{"formula": "Ru2Si", "sg": "No. 62", "case": "r2SCAN structure, axes b < a < c", "xc": "r²SCAN", "ballistic conductance per area (across the (001) plane) [×10¹⁵ S/m²]": 0.544, "ballistic conductance per area (across the (100) plane) [×10¹⁵ S/m²]": 0.501, "ballistic conductance per area (across the (010) plane) [×10¹⁵ S/m²]": 0.754, "ballistic conductance per area (across the (110) plane) [×10¹⁵ S/m²]": 0.656, "ballistic conductance per area (across the (101) plane) [×10¹⁵ S/m²]": 0.547, "ballistic conductance per area (across the (011) plane) [×10¹⁵ S/m²]": 0.698}
{"formula": "a-InGaZnO4 obtained at a quenching rate of 3 K ps⁻¹", "case": "O atom (bonded to 1 In, 1 Ga and 2 Zn at 1.87 to 2.20 Å), defect-free, quenched sample 7", "xc": "HSE06 on r2SCAN geometries", "remark": "such values missed their lab check; a learned potential made the glass", "quadrupole coupling C_Q of ¹⁷O [MHz]": -2.95}
{"formula": "epitaxial Nb strained to the in-plane lattice of W(110)", "xc": "rev-vdW-DF2", "remark": "the same calculation in r2SCAN+rVV10 missed its lab check on wetting", "energy per atom to add monolayer 1 from the unstrained bulk metal (negative if it wets) [eV]": -0.55, "energy per atom to add monolayer 2 from the unstrained bulk metal [eV]": -0.09, "energy per atom to add monolayer 3 from the unstrained bulk metal [eV]": 0.03, "change in surface energy from the first monolayer, against the bulk metal [J/m²]": -1.23, "energy per atom to bury the first monolayer under the substrate's top layer [eV]": 0.34}
{"formula": "CuAu-ordered GaAlAs2", "sg": "P-4m2", "case": "Si on Ga's site, an ordered alloy", "xc": "r2SCAN with HSE06 band edges", "remark": "this method missed its lab check", "highest stable charge [e]": 1, "lowest stable charge [e]": 0.00}
{"formula": "[MoF(H2O)5]2+ cation in aqueous media", "case": "octahedral, quartet", "xc": "B3LYP-D4/C-PCM with no outer waters", "O-H bond length of the most positive H [Å]": 0.974, "zero-point energy [kJ/mol]": 330.1, "coordination number of Mo": 6}
{"formula": "bare Ru(10-10) surface", "case": "reaction SiMe3(NMe2) → C5H14NSi* + H* (by C-H scission; SiMe3(NMe2) = (dimethylamino)trimethylsilane), 0.92 nm² cell", "xc": "r2SCAN+rVV10", "remark": "r2SCAN+rVV10's magnetism here may be an artefact", "Bader charge of the reacting C atom at the transition state [e]": -0.95, "Bader charge of the reacting H atom at the transition state [e]": -0.04}
{"formula": "gaseous SeEtF", "case": "name: ethylfluoroselenium", "xc": "ωB97M-V without VV10//ωB97X-D3(BJ)", "remark": "not checked against measurements", "mean static electronic polarizability [Å³]": 8.16}
{"formula": "a-Si3N4 with 4.3 NH2/nm² and 4.3 NH/nm²", "case": "reaction [C5HF6O2]* + RuO4 → [C5HF6O2]O2RuO2* at a full inhibitor layer of hexafluoroacetylacetone (enol) (bound by Hhfac + NH2* → C5HO2F6* + NH3; 1.7 per nm²), less one molecule per cell,, 1.16 nm² cell, gas at 10 Pa", "xc": "transition-state theory on r2SCAN+rVV10", "remark": "not checked against measurements; its edge-sharing tetrahedra may be unusually reactive; one patch of a glass that a learned potential made; the product can fall back, so it assumes a further step that takes 1 s; the slab has a lower form; with estimated vibrations", "log10 of the net rate per site in s⁻¹, ignoring competing reactions (150 °C)": 0.7, "log10 of the net rate per site in s⁻¹, ignoring competing reactions (250 °C)": 0.6, "log10 of the net rate per site in s⁻¹, ignoring competing reactions (350 °C)": -0.7}
{"formula": "a-Ga2O3", "case": "Ga atom (bonded to 5 O; 2.42 Å from the defect) at an O vacancy (charge +2; the missing O was bonded to 3 Ga; nearest metals Ga at 2.3 Å, Ga at 2.4 Å, Ga at 2.7 Å, Ga at 3.0 Å and Ga at 3.3 Å)", "xc": "HSE06 on r2SCAN geometries", "remark": "such values missed their lab check; a learned potential made the glass; the sign means little, as η is near 1", "quadrupole coupling C_Q of ⁷¹Ga [MHz]": 17.1}
{"formula": "Pt5/Ag(111)", "case": "lowest form found, unreacted with the surface", "xc": "r2SCAN+rVV10", "remark": "this method missed its lab check; a larger cell may hold a lower, longer shape; rests on an intact structure that is metastable against reacting with the surface", "binding energy per atom against isolated adatoms (positive if bound) [eV]": 0.84, "energy to detach one atom as an isolated adatom [eV]": 1.36, "energy per atom relative to the bulk metal [eV]": 1.22, "binding energy per atom against free atoms (positive if bound) [eV]": 4.89, "energy to split into adsorbed clusters of 3 and 2 atoms [eV]": 1.71}
{"formula": "tetragonal (P42/nmc) Hf0.5Zr0.5O2 with Sc on 3.12% of the cation sites and P on 3.12% of the cation sites", "case": "stress-free, one quasi-random Hf15Zr15ScPO64 cell", "xc": "r2SCAN+rVV10", "volume per cation site [Å³]": 33.16}
{"formula": "amorphous oxide with a metal composition of In:Ga:Zn = 10:1:1", "case": "hydroxyl's O at interstitial H (charge +1)", "xc": "HSE06 on r2SCAN geometries", "remark": "such values missed their lab check; a learned potential made the glass; some sites aren't minima in HSE06; some sites include a lasting rearrangement of the glass", "size of the quadrupole coupling C_Q of ¹⁷O (mean over the 7 sites where it's bonded to 3 In) [MHz]": 5.19}
{"formula": "reaction Ti(N(CH3)2)2(NH)* + H* → Ti(N(CH3)2)(NH)* + HN(CH3)2* on N/Ti-terminated TiN(100)", "xc": "RPBE//rev-vdW-DF2", "remark": "this method puts whole depositions too far uphill", "reaction energy (each species adsorbed separately) [eV]": 0.51}
{"formula": "Pd2Tl", "sg": "No. 62", "case": "r2SCAN structure, axes b < a < c", "xc": "r2SCAN + Boltzmann transport with a constant mean free path", "remark": "not checked against measurements", "transverse orbital magnetoresistance Δρ/ρ (averaged over three axes, with field times mean free path at 100 T nm) [%]": 2.4, "transverse orbital magnetoresistance Δρ/ρ (averaged over three axes, with field times mean free path at 1000 T nm) [%]": 52, "longitudinal orbital magnetoresistance Δρ/ρ (averaged over three axes, with field times mean free path at 100 T nm) [%]": 1.6, "longitudinal orbital magnetoresistance Δρ/ρ (averaged over three axes, with field times mean free path at 1000 T nm) [%]": 31}
{"formula": "bare MgO(100)", "case": "surface Mg atom (bonded to 5 O, and to Cl of the adsorbate; level with the adsorbate-free surface's top heavy atom) beside intact adsorbed SiMe3Cl, coverage 0.71 per nm²", "xc": "r2SCAN+rVV10", "remark": "at best metastable, as a reacted form is lower", "shortest bond length Mg-O [Å]": 2.10, "longest bond length Mg-O [Å]": 2.13, "bond length Mg-Cl (to the adsorbate) [Å]": 2.82}
{"formula": "gas-phase ion-pair formation e⁻ + SnHEt2 → SnHEt⁻ + C2H5⁺ + e⁻", "xc": "ωB97M-V//ωB97X-D3(BJ)", "remark": "not checked against measurements", "thermochemical threshold energy at 0 K [eV]": 8.58}
{"formula": "zircon-type HfO4Si", "case": "ruthenium at an interstitial site", "xc": "r2SCAN with HSE06 band edges", "remark": "a lower state may be missing; less sure for a partly filled d or f shell; a charge may not be stable; the host's gap may be too narrow", "transition level above valence band (+2/+1) [eV]": 3.91, "transition level below conduction band (+2/+1) [eV]": 3.33, "transition level above valence band (+1/0) [eV]": 4.12, "transition level below conduction band (+1/0) [eV]": 3.13}
{"formula": "cubic Laves phase Be2Cu", "case": "r2SCAN structure", "xc": "LAK", "ballistic conductance per area (across the (001) plane) [×10¹⁵ S/m²]": 0.569, "ballistic conductance per area (across the (110) plane) [×10¹⁵ S/m²]": 0.557, "ballistic conductance per area (across the (111) plane) [×10¹⁵ S/m²]": 0.549}
{"formula": "gaseous SiH(OEt)3", "case": "name: triethoxysilane", "xc": "ωB97M-V without VV10//ωB97X-D3(BJ)", "dipole moment [D]": 1.56}
{"formula": "gas-phase reaction [Ca(OEt)2]2 → 2 Ca(OEt)2", "xc": "ωB97M-V//PBE0-D3(BJ)", "remark": "not checked against measurements", "dissociation enthalpy at 298 K [kJ/mol]": 241.2, "Gibbs energy of reaction at 298 K and 1 bar [kJ/mol]": 176, "Gibbs energy of reaction at 500 K and 1 bar [kJ/mol]": 129, "Gibbs energy of reaction at 700 K and 1 bar [kJ/mol]": 82}
{"formula": "reaction Ru(dmbd)(CO)2* → Ru(dmbd)(CO)* + CO* on Ru/Si-terminated CsCl-type RuSi(110)", "case": "dmbd: 2,3-dimethylbutadiene", "xc": "RPBE//rev-vdW-DF2", "activation barrier from the adsorbed reactant [eV]": 0.17}
{"formula": "gaseous BCl3(NCMe)", "case": "name: (acetonitrile)trichloroboron", "xc": "ωB97M-V//ωB97X-D3(BJ)", "C 2p share of the extra electron's orbital in the relaxed anion [%]": 41, "N 2p share of the extra electron's orbital in the relaxed anion [%]": 31, "C 2s share of the extra electron's orbital in the relaxed anion [%]": 11, "H 1s share of the extra electron's orbital in the relaxed anion [%]": 5, "share of the extra electron's orbital in the relaxed anion that lies outside the free atoms' occupied shells [%]": 8, "root-mean-square radius of the extra electron's orbital in the relaxed anion [Å]": 1.7}
{"formula": "a free-standing (110) film of 10 cation layers cut from rock salt (Fm-3m) AlN", "case": "bare", "xc": "r2SCAN+rVV10", "remark": "not checked against measurements", "surface stress along the cell's 2.85 Å edge (positive if tensile) [N/m]": -8.64, "surface stress perpendicular to the cell's 2.85 Å edge (positive if tensile) [N/m]": 10.99, "magnitude of the shear surface stress along the cell's 2.85 Å edge [N/m]": 0.01}
{"formula": "θ-TaN", "sg": "P-6m2", "xc": "r2SCAN + Boltzmann transport", "remark": "this method missed its lab check", "electron mean free path at 295 K, as ρλ over the phonon-limited resistivity (along a) [nm]": 73.5, "electron mean free path at 295 K, as ρλ over the phonon-limited resistivity (along c) [nm]": 86.2, "current-weighted electron mean free path at 295 K (along a) [nm]": 107, "current-weighted electron mean free path at 295 K (along c) [nm]": 121}
{"formula": "gaseous Mo(OH)3", "case": "name: trihydroxomolybdenum", "xc": "B2GP-PLYP-D3(BJ)//ωB97X-D3(BJ)", "remark": "the doublet is spin-contaminated, so the true gap may differ much", "electronic energy of the doublet relative to the quartet [eV]": 0.62}
{"formula": "SiOCH model surface of methylated a-SiO2 (2.8 Si-CH3/nm², 1.4 OH/nm²)", "case": "reaction Ru(chd)(CO)3 → Ru(chd)(CO)2* + CO (Ru(chd)(CO)3 = tricarbonyl(1,3-cyclohexadiene)ruthenium), 1.45 nm² cell, gas at 10 Pa", "xc": "transition-state theory on rev-vdW-DF2//r2SCAN+rVV10", "remark": "this method missed its lab check on sticking probabilities; one patch of a glass that a learned potential made; the slab may have a lower form; with estimated vibrations", "log10 of the net rate per site in s⁻¹, ignoring competing reactions (150 °C)": -13.5, "log10 of the net rate per site in s⁻¹, ignoring competing reactions (250 °C)": -11.2, "log10 of the net rate per site in s⁻¹, ignoring competing reactions (350 °C)": -9.6, "log10 of the net rate per site in s⁻¹, ignoring competing reactions (450 °C)": -8.4}
{"formula": "amorphous oxide with a metal composition of In:Ga:Zn = 5:1:3", "case": "O atom (bonded to 3 In and 1 Zn; 3.84 Å from the defect) at interstitial H (charge -1; as a hydroxyl; nearest metals In at 2.4 Å, In at 2.6 Å, In at 2.6 Å, Ga at 2.7 Å and In at 3.0 Å)", "xc": "HSE06 on r2SCAN geometries", "remark": "such values missed their lab check; a learned potential made the glass; the structure isn't a minimum in HSE06; it may ionize in a larger cell; metals trap two of the electrons, and in HSE06 such forms are almost never as stable as charge +1", "quadrupole coupling C_Q of ¹⁷O [MHz]": -2.00}
{"formula": "GaN", "sg": "No. 186", "case": "ordered substitutional alloy with In occupying 1/4 of the Ga sites, wurtzite structure, neutral Ga3InN4 cell of symmetry P3m1, In fills whole (0001) planes, in tension along [0001], other stresses relaxed", "xc": "PBEsol", "true tensile stress (at 1% tensile strain) [GPa]": 3.04, "true tensile stress (at 2.5% tensile strain) [GPa]": 7.62, "true tensile stress (at 5% tensile strain) [GPa]": 15.0, "true tensile stress (at 7.5% tensile strain) [GPa]": 21.5, "true tensile stress (at 10% tensile strain) [GPa]": 26.9, "true tensile stress (at 12.5% tensile strain) [GPa]": 30.4}
{"formula": "HfO4Zr", "sg": "No. 4", "case": "phosphorus at an interstitial site, an ordered alloy", "xc": "DD-RSH-CAM", "remark": "the guest may have taken a host atom's site", "distance from the P atom to its nearest neighbour, Hf (charge -3) [Å]": 2.39}
{"formula": "amorphous oxide with a metal composition of In:Ga:Zn = 2:2:1", "case": "O atom (bonded to 1 In, 1 Ga and 2 Zn; 3.70 Å from the defect) at interstitial H (charge -1; as a hydroxyl; nearest metals Zn at 2.4 Å, In at 2.7 Å, In at 2.8 Å, Ga at 2.9 Å and In at 3.1 Å)", "xc": "r²SCAN", "remark": "such values missed their lab check; a learned potential made the glass; metals trap two of the electrons, and in HSE06 such forms are almost never as stable as charge +1", "quadrupole coupling C_Q of ¹⁷O [MHz]": 3.84, "field-gradient asymmetry η": 0.56}
{"formula": "Hf0.5Zr0.5O2:La (Pca2₁, 6.25% cation-site substitution, 1.56% of O sites vacant for charge balance)", "case": "clamped to the polar phase's (001) plane at +2% biaxial strain, in its own lowest orientation, one quasi-random Hf15Zr15La2O63 cell", "xc": "PBEsol", "remark": "not checked against measurements", "energy relative to the polar Pca21 film [meV per formula unit]": -13.7}
{"formula": "N_O in a-In2O3", "case": "at an O site originally bonded to In at 2.07 Å, In at 2.08 Å, In at 2.14 Å", "xc": "HSE06 (relaxed in HSE06)", "remark": "a learned potential made the glass; not checked against measurements, and a related check on crystals missed; one site in one model", "effective correlation energy U [eV]": 0.49}